Calculated properties

According to r2SCAN+rVV10, MnTi3 (Immm) has a bulk modulus of 147 GPa.
At the r²SCAN level, a (010)-oriented Ni5Fe7 surface (Cmmm) shows a WF of 4.4 eV.